compound, space group, system, method, remark, result
"Si0.5Ge0.5(100), with OH on each dimer's Si and H on its Ge, on alternate sides of the row", -, "etch step (*Ge)(*GeH)(*Si)Si(OH) + HF(g) + HF(g) → (*Ge)(*GeH)SiF(OH) + *SiH + HF(g) (HF breaking the Si-Si back bond, with a second HF as the proton's relay), at the Si that starts bonded to O at 1.66, Si at 2.36, Ge at 2.40 and Ge at 2.47 Å, whose 2.36 Å bond breaks, 1.22 nm² cell", rev-vdW-DF2//r²SCAN+rVV10, r2SCAN+rVV10 missed its lab check on barriers; one random arrangement of the alloy, activation energy from the adsorbed state 1.43 eV; transition-state energy relative to the separated reactants 0.05 eV; reverse activation barrier with respect to the adsorbed final state 1.31 eV
amorphous InGaZnO4 (cooled at 270 K/ps), -, "Ga atom (bonded to 4 O; 2.61 Å from the defect) at interstitial H (charge -1; as H on metal; nearest metals Zn at 1.6 Å, Ga at 2.4 Å, Ga at 2.6 Å, Zn at 3.3 Å and Zn at 3.4 Å)", LAK on r²SCAN geometries, such values missed their lab check; a learned potential made the glass; usually not the lowest form at this charge; includes a lasting rearrangement of the glass, ⁷¹Ga NMR quadrupolar coupling parameter C_Q -24.8 MHz
molybdenite (MoS2), "P63/mmc, #194", "Rh substitutional on Mo (Rh_Mo), under the most favourable growth conditions for the dopant, Δμ_Rh = -1.17 eV and Δμ_Mo = -2.38 eV relative to the elemental phases", r²SCAN+rVV10 with HSE06 band edges, a lower state may be missing; the defect may not keep this charge in a larger cell; not checked against measurements, defect formation energy of the -3 charge state for EF at the valence band edge 6.96 eV
the reaction Ni(CH2CHCH2)* → Ni(CH2CHCH)* + H* on Al/Ni-terminated NiAl(110) precovered with 6.4 Al(CH3) per nm², -, 0.94 nm² cell, rev-vdW-DF2, "this method missed its lab check on clean surfaces' barriers; the layer rearranges into a higher form than its reference, and a lower one may exist", "activation energy from the adsorbed reactant 1.15 eV; ETS(covered) − ETS(clean), both relative to the gas phase 0.17 eV"
bare (110) face of InP, -, "O atom (bonded to H and C, and to In of the surface) of intact adsorbed MeOH, at a coverage of 0.68/nm²", r²SCAN ΔSCF on r²SCAN+rVV10 geometries, not checked against measurements, O 1s BE shift from O bonded to H and C in methanol vapor -0.81 eV; initial-state part of the O 1s shift (relative to O bonded to H and C in gaseous MeOH) 1.91 eV; final-state (screening) part of the O 1s shift (relative to O bonded to H and C in gaseous MeOH) -2.72 eV
Ru, "P63/mmc, #194", "sheared along [1-100] on the (0001) plane with hydrostatic pressure held at 4 GPa, remaining stresses relaxed, stress and strain referenced to the hydrostatically compressed crystal", r2SCAN, -, strain along the plane normal under 1.4% shear 0.0 %; strain along the plane normal under 3.5% shear 0.1 %; strain along the plane normal under 7% shear 0.4 %; strain along the plane normal under 10.5% shear 0.8 %; strain along the plane normal under 12.2% shear 1.1 %; strain along the plane normal under 14% shear 1.4 %
Si2N2O with an amorphous structure, -, "reaction Si-O + H2 → Si-H + H-O of one molecule with one Si-O bond, single typical site: bond length 1.6 Å, Si under attack with 3 O and 1 N neighbors, departing O with 2 Si neighbors and a bond angle of 145°", PBE0-D3(BJ) on r²SCAN+rVV10 geometries, "barely checked against measurements; a learned potential made the glass; other bonds change too; probably about 0.2 eV too low, to judge by coupled cluster on molecules; the attacked bond doesn't fully break", ΔE‡ (relative to the separated gas molecule and glass) 2.79 eV; activation barrier ΔE‡ referenced to the molecule's most stable precursor state at the bond 2.91 eV
tungsten (110) surface with an ordered (2×1) oxygen adlayer in three-fold hollows at half-monolayer coverage, -, "(dimethylamino)trimethylsilane adsorbed, supercell area of 1.13 nm²", optB88-vdW//r²SCAN+rVV10, not checked against measurements, molecular adsorption energy (negative if bound) -0.89 eV
gas-phase protolysis Rh(C2H4)2Cp + HCOOH → Rh(C2H4)2(HCOO) + CpH, -, -, transition-state theory with Eckart tunneling on ωB97M-V//ωB97X-D3(BJ), "this method missed its lab check on rates; part of the path wasn't followed, so the barrier may be higher", log10 of the ratio of reaction rate to collision rate at 100 °C in the high-pressure limit -21.4; log10 of the ratio of reaction rate to collision rate at 200 °C in the high-pressure limit -18.3; log10 of the ratio of reaction rate to collision rate at 300 °C in the high-pressure limit -16.2; log10 of the ratio of reaction rate to collision rate at 400 °C in the high-pressure limit -14.7
T-phase (P42/nmc) Hf0.5Zr0.5O2 (110) film with 6 layers of metal ions and vacuum on both sides, -, "Miller indices referred to a 3.6 × 3.6 × 5.2 Å cell, alternating Hf and Zr planes, 2 H2O adsorbed per 26 Å² cell on each surface", r²SCAN+rVV10, not checked against measurements; it may have no barrier to the lower form; only metastable, "surface stress fxx (x along the 5.06 Å cell edge, tensile > 0) -0.88 N/m; surface stress perpendicular to the 5.06 Å cell edge (tensile positive) 0.23 N/m; shear surface stress along the 5.06 Å cell edge (absolute value) 0.01 N/m"
Al7BN8, "Cm, #8", "Cl in an interstitial position (Cl_i), atomically ordered alloy", r2SCAN, the spin is unsure; a lower state may be missing, number of unpaired electrons (q = -1) 0.0
cubic Y2O3, "Ia-3, #206", "Si substitutional on Y (Si_Y), defect charge -1, C1 point symmetry", HSE06 at r²SCAN's lattice, -, average distance between the defect Si atom and 3 neighboring O atoms 1.699 Å
gas-phase dissociative ionization e⁻ + SiMe2(OMe)2 → SiMe2(OMe)⁺ + OCH3 + 2 e⁻, -, -, PBE0-D3(BJ)//ωB97X-D3(BJ), not checked against measurements, 0 K thermochemical threshold energy 10.91 eV
atomic Sc adsorbed on Al/Sc-terminated Al3Sc(111), -, -, RPBE//rev-vdW-DF2, the same calculation in rev-vdW-DF2 missed its lab check, E_f vs. bulk Sc 0.41 eV
"lanthanum-doped HfO2 in the polar Pca2_1 phase, La on 6.25% of cation sites with compensating V_O on 1.56% of O sites", -, "at zero stress, single quasirandom Hf30La2O63 supercell without domain walls, tensor axes: 1 long axis, 3 along P (P = 0 in fluorite)", PBEsol, not checked against measurements, elastic stiffness C11 352 GPa; elastic stiffness C22 362 GPa; elastic stiffness C33 363 GPa; elastic stiffness C23 124 GPa; elastic stiffness C13 112 GPa; elastic stiffness C12 139 GPa
Ir(C5H7O2)(CO)2 adsorbed on iridium (111), -, acac: acetylacetonate, rev-vdW-DF2, -, shortest adsorbate-surface Ir-Ir bond length 2.57 Å; minimum adsorbate–surface C–Ir distance 1.96 Å; longest C–C bond in the adsorbed species 1.50 Å; length of the longest Ir-O bond within the adsorbed species 2.04 Å; length of the longest C-O bond within the adsorbed species 1.29 Å; Ir–C bond length in the adsorbate 2.06 Å
amorphous Ga2O3, -, "Ga atom (bonded to 5 O; 3.55 Å from the defect) at an O vacancy (charge +2; the missing O was bonded to 4 Ga; nearest metals Ga at 2.1 Å, Ga at 2.2 Å, Ga at 2.3 Å, Ga at 2.4 Å and Ga at 3.3 Å)", HSE06 on r²SCAN geometries, such values missed their lab check; a learned potential made the glass, ⁷¹Ga NMR quadrupolar coupling parameter C_Q 10.0 MHz
α-quartz SiO2, -, "H–Al complex (H_i–Al_Si), charge -1, spin 1/2, about C1 symmetry, nucleus: Al with 4 O at 1.72 to 1.73 Å, part of the defect, 2.44 Å from the atom with the most spin", DD-PBE0 on HSE06 geometries, this charge is never the stable one; the isotropic part lacks core polarization, ²⁷Al Fermi contact coupling A_iso -6.83 MHz; axial hyperfine coupling constant b of ²⁷Al with A∥ = a + 2b 0.88 MHz
the gas-phase dissociative ionization e⁻ + Ga(allyl)2 → Ga(allyl)⁺ + allyl + 2 e⁻, -, -, PBE0-D3(BJ)//ωB97X-D3(BJ), not checked against measurements, 0 K thermochemical threshold energy 7.82 eV
amorphous In-Ga-Zn oxide (In:Ga:Zn = 1:3:2), -, "O atom (bonded to 1 In, 1 Ga and 1 Zn; 3.12 Å from the defect) at an O vacancy holding one H (charge +1; as H on metal; the missing O was bonded to 1 In, 1 Ga and 2 Zn; nearest metals Ga at 1.7 Å, Zn at 2.1 Å, Zn at 2.3 Å, In at 2.8 Å and Ga at 3.5 Å)", HSE06 on r²SCAN geometries, such values missed their lab check; a learned potential made the glass, ¹⁷O QCC (C_Q) 5.67 MHz
wurtzite Al0.75Sc0.25N co-doped with Mg on 4.17% of cation sites and O on 4.17% of anion sites, -, "no applied stress, one quasirandom Al34Sc12Mg2N46O2 supercell, lowest-energy route found for polarity inversion of 48 f.u., path unconstrained", r²SCAN+rVV10, not checked against measurements, polarisation switching barrier 73.0 meV per formula unit
wurtzite ZnO with Cd on 4.17% of the cation sites, -, "stress-free, one quasi-random Zn46Cd2O48 cell, single domain", r²SCAN+rVV10, -, clamped-ion piezoelectric stress constant e33 -0.68 C/m2; internal-strain term of e33 2.03 C/m2; frozen-ion elastic constant C33 308 GPa
reaction Ti(CH3CH(CH3)O)4* + H* → Ti(CH3CH(CH3)O)3* + CH3CH(CH3)OH* on Al-terminated γ-TiAl(110), -, -, r²SCAN+rVV10//rev-vdW-DF2, this method puts whole depositions too far uphill; the slab's lower magnetic state isn't used, ΔEr (each adsorbed species calculated separately) 1.54 eV
"bare Si(100), with buckled dimers (p(2×2))", -, "B atom (in BF2; bonded to 2 F, and to Si of the surface) of reacted BF3 (split into BF2 (on Si) and F (on Si)), coverage 0.85 per nm²", r²SCAN on r²SCAN+rVV10 geometries, other products may be lower, Bader atomic charge q(B) in the electronic ground state 1.13 e